First-principles data

Pb2TeBr2 (R-3m), in the unit cell of Pb2SeBr2 by DFT-HSE06 -> computed Eg 2.31 eV
Y3SbTe2 (P-3m1) by DFT-r2SCAN -> ρ_calc 6.029 g/cm^3, mean nearest-neighbour (NN) spacing 3.070 Å, length of lattice vector a 4.372 Å, length of lattice vector c 10.71 Å, mean distance d_avg of the 6 nearest atoms from the Y site 3.092 Å